DFT results

Compound & Symmetry & System & Functional & Remark & Result \\
\hline
Pd5MoSi4 & No. 123 & - & MACE-MPA-0 (machine-learned potential) & - & elastic tensor component C11 163.2 GPa; elastic tensor component C12 174.3 GPa; elastic tensor component C13 176.1 GPa; elastic tensor component C33 211.3 GPa; elastic tensor component C44 27.92 GPa \\
Ca2SbI & P3m1 & - & PET-OMat-S+D3(BJ) (machine-learned potential) & - & elastic tensor component C11 44.24 GPa; elastic tensor component C12 17.29 GPa; elastic tensor component C13 17.06 GPa; elastic tensor component C33 54.92 GPa; elastic tensor component C44 -3.15 GPa \\
Al4Rh3Pt & No. 229 & - & r²SCAN & doubtful: the cell is unstable against strain in DFT & elastic tensor component C11 174.8 GPa; elastic tensor component C12 230.2 GPa; elastic tensor component C44 115.0 GPa \\
Al3Rh4W & No. 139 & - & PBEsol & doubtful: the cell is unstable against strain in DFT & elastic tensor component C11 327.6 GPa; elastic tensor component C12 157.8 GPa; elastic tensor component C13 182.0 GPa; elastic tensor component C33 346.1 GPa; elastic tensor component C44 85.13 GPa \\
InPbAsSe & No. 160 & - & PBEsol & doubtful: the cell is unstable against strain in DFT & elastic tensor component C11 45.50 GPa; elastic tensor component C12 36.90 GPa; elastic tensor component C13 30.52 GPa; elastic tensor component C33 60.82 GPa; elastic tensor component C44 -26.30 GPa \\
BeSnGe2P4 & I-4 & - & PET-OMAD-S (machine-learned potential) & - & elastic tensor component C11 74.67 GPa; elastic tensor component C12 69.24 GPa; elastic tensor component C13 53.39 GPa; elastic tensor component C33 46.89 GPa; elastic tensor component C44 4.36 GPa \\
Pb3CdTe4 & P-43m & - & SevenNet-l3i5 (machine-learned potential) & - & elastic tensor component C11 29.89 GPa; elastic tensor component C12 25.69 GPa; elastic tensor component C44 -7.59 GPa \\
CdBAsO5 & No. 152 & - & MACE-MPA-0 (machine-learned potential) & - & elastic tensor component C11 145.5 GPa; elastic tensor component C12 95.44 GPa; elastic tensor component C13 59.10 GPa; elastic tensor component C33 192.6 GPa; elastic tensor component C44 -23.34 GPa \\
SnInPd3Ni & No. 156 & - & MACE-MPA-0 (machine-learned potential) & - & elastic tensor component C11 178.7 GPa; elastic tensor component C12 116.4 GPa; elastic tensor component C13 74.04 GPa; elastic tensor component C33 202.2 GPa; elastic tensor component C44 6.76 GPa \\
Al2Mo & No. 139 & using the CoAl2 cell parameters & HISS & doubtful: differences from other cells or methods may come from unequal k-meshes, smearings or other settings & elastic tensor component C11 192.7 GPa; elastic tensor component C12 523.6 GPa; elastic tensor component C13 285.8 GPa; elastic tensor component C33 467.2 GPa; elastic tensor component C44 138.7 GPa \\
GaAl6ScAs8 & No. 156 & - & PBEsol & doubtful: the cell is unstable against strain in DFT & elastic tensor component C11 116.9 GPa; elastic tensor component C12 47.74 GPa; elastic tensor component C13 39.36 GPa; elastic tensor component C33 138.2 GPa; elastic tensor component C44 -6.95 GPa \\
SnBeCdMgS4 & No. 82 & - & PET-OMat-S (machine-learned potential) & - & elastic tensor component C11 84.28 GPa; elastic tensor component C12 50.54 GPa; elastic tensor component C13 46.74 GPa; elastic tensor component C33 47.72 GPa; elastic tensor component C44 13.04 GPa \\